| Compound | Case | Theory | Remark | Result |
|---|---|---|---|---|
| pristine TiN(100) | ordered monolayer of the sulfonic acid C8H18O3S (R-SO3H → RSO3* + ½ H2, R = octyl) | BEEF-vdW on rev-vdW-DF2 geometries | this kind of calculation missed its lab check | packing density with the lowest energy per molecule (out of 3.2, 3.74 and 4.48) 3.20 molecules/nm² |
| bare Ru(0001) substrate | ordered monolayer of the alkyne C12H5F17 (R-C≡CH → RCC* + ½ H2, R = 1H,1H,2H,2H-perfluorodecyl) | BEEF-vdW on rev-vdW-DF2 geometries | this kind of calculation missed its lab check | packing density with the lowest energy per molecule (out of 2.27, 2.65 and 3.17) 3.17 molecules/nm² |
| Ge(111), with one H on each top Ge atom | ordered monolayer of the alkyne C14H26 (Ge-H* + R-C≡CH → Ge-CH=CHR*, R = dodecyl) | rev-vdW-DF2 | this kind of calculation missed its lab check | packing density with the lowest energy per molecule (out of 3.61 and 4.81) 4.81 molecules/nm² |
| bare Ir(111) substrate | ordered monolayer of the thiol C6H5F9S (R-SH → RS* + ½ H2, R = 1H,1H,2H,2H-perfluorohexyl) | optB88-vdW on rev-vdW-DF2 geometries | this kind of calculation missed its lab check | packing density with the lowest energy per molecule (out of 2.24, 2.62 and 3.14) 2.62 molecules/nm² |
| pristine MgO(100) | ordered monolayer of the amine C12H27N (R-NH2 → RNH2*, R = dodecyl) | BEEF-vdW on rev-vdW-DF2 geometries | this kind of calculation missed its lab check | packing density with the lowest energy per molecule (out of 3.25, 3.79 and 4.55) 3.25 molecules/nm² |
| pristine TiC(100) | ordered monolayer of the carboxylic acid C9H18O2 (R-COOH → RCOO* + ½ H2, R = octyl) | optB88-vdW on rev-vdW-DF2 geometries | this kind of calculation missed its lab check | packing density with the lowest energy per molecule (out of 3.57, 4.29 and 5.36) 4.29 molecules/nm² |
| unpassivated (10-10) face of wurtzite ZnO | ordered monolayer of the alcohol C8H18O (R-OH → RO* + H*, R = octyl, H* on a surface anion) | optB88-vdW on rev-vdW-DF2 geometries | this kind of calculation missed its lab check; at one density or more, protons moved, so the layer isn't quite the equation's product | packing density with the lowest energy per molecule (out of 2.98, 3.98 and 4.47) 3.98 molecules/nm² |
| pristine GaN(10-10) | ordered monolayer of the sulfonic acid C8H18O3S (R-SO3H → RSO3* + H*, R = octyl, H* on a surface anion) | rev-vdW-DF2 | this kind of calculation missed its lab check | packing density with the lowest energy per molecule (out of 2.43, 3.04 and 4.06) 3.04 molecules/nm² |
| bare CoSi2(111), ending in a Si-Co-Si trilayer | ordered monolayer of the thiol C6H6S (R-SH → RS* + ½ H2, R = phenyl) | r2SCAN+rVV10 on rev-vdW-DF2 geometries | this kind of calculation missed its lab check | packing density with the lowest energy per molecule (out of 3.28 and 4.1) 3.28 molecules/nm² |
| unpassivated θ-TaN(0001), Ta-terminated | ordered monolayer of the amine C8H19N (R-NH2 → RNH2*, R = octyl) | BEEF-vdW on rev-vdW-DF2 geometries | this kind of calculation missed its lab check | packing density with the lowest energy per molecule (out of 3.84, 4.48 and 5.38) 4.48 molecules/nm² |
| bare Pt(111) substrate | ordered monolayer of the amine C4H11N (R-NH2 → RNH2*, R = butyl) | BEEF-vdW on rev-vdW-DF2 geometries | this kind of calculation missed its lab check | packing density with the lowest energy per molecule (out of 3.75, 4.28 and 5) 3.75 molecules/nm² |
| bare WC(0001), ending in W | ordered monolayer of the thiol C18H38S (R-SH → RS* + ½ H2, R = octadecyl) | rev-vdW-DF2 | this kind of calculation missed its lab check | packing density with the lowest energy per molecule (out of 3.9, 4.55 and 5.47) 3.90 molecules/nm² |